First-principles data

Task: estimate the PBE result for a neutral vacancy on the Cd sublattice in Li2CdGeO4 (space group C222_1) (pure-element reservoirs, 32-atom supercell).
Answer: defect formation energy 5.12 eV

Q: What does vdW-DF give for the SnSi2(100) surface (space group Imma) (4.0 Å thick hydrogen-passivated film)?
A: The ionization energy is 5.01 eV.

Task: estimate the r2SCAN result for the D023 ZrAl3(100) surface (4.0 Å slab) (remark: doubtful: it includes the strain energy of another functional's geometry).
Answer: surface energy σ 1.81 J/m^2

Task: estimate the r²SCAN+D3(BJ) result for a freestanding sheet of GaTeCl (space group Pnnm) (number of layers: 3).
Answer: ionization energy 6.81 eV

Task: estimate the r2SCAN result for the TiTaW2(010) surface (space group Cmm2) (4.5 Å slab) (remark: doubtful: it includes the strain energy of another functional's geometry).
Answer: surface energy σ 2.84 J/m^2

Task: estimate the PBEsol result for the fcc La(001) surface (space group Fm-3m) (7.7 Å slab).
Answer: surface energy σ 0.78 J/m^2

Task: estimate the PET-OMat-S+D3(BJ) (machine-learned potential) result for the ilmenite CdSnO3(11-20) surface (space group R-3) (5.5 Å slab).
Answer: surface energy σ 1.23 J/m^2

Task: estimate the LDA result for ordered MoS0.5Se1.5 (space group P3m1).
Answer: theoretical widest band gap in the vicinity of the Fermi level 0.629 eV and theoretical energy of the lowest unoccupied state relative to the highest occupied state 0.629 eV

Q: What does PBEsol give for the (001) surface of α-TeO2 (space group P41212) (7.4 Å film)?
A: The ionization energy is 6.23 eV.

Q: What does PET-OMat-S (machine-learned potential) give for L12 Fe3Pt (space group Pm-3m)?
A: The enthalpy of formation is -0.08 eV/atom.

Q: What does PW91 give for the (110) surface of BNbO4 (space group I41/amd) (8.9 Å film)?
A: The theoretical direct band gap is 2.541 eV.

Task: estimate the r2SCAN result for the (110) surface of TiNbRu2 (space group P4/mmm) (8.7 Å film) (remark: doubtful: it includes the strain energy of another functional's geometry).
Answer: surface energy σ 2.40 J/m^2

Q: What does HSE06 give for Zn-site Al (next to 4 Se) in ordered Mg0.5Zn0.5S0.25Se0.75 (space group P3m1) (doped with 25% aluminum) (remark: doubtful)?
A: The total spin magnetic moment of the cell is 0.375 μB and the largest local magnetic moment (spin contribution) is 0.093 μB.

Q: What does r2SCAN give for the RuNiAl2(110) surface (space group P4/mmm) (4.2 Å slab)?
A: The E_vac − EF is 4.83 eV.

Task: estimate the MACE-MPA-0+D3(BJ) (machine-learned potential) result for the (11-20) surface of hexagonal La2O2S (space group P-3m1) (8.0 Å film).
Answer: surface energy σ 1.16 J/m^2

Q: What does PBE0@PBE give for ordered In0.5Ga0.5S0.5Te0.5 (space group Pmn2_1)?
A: The theoretical direct band gap is 2.187 eV.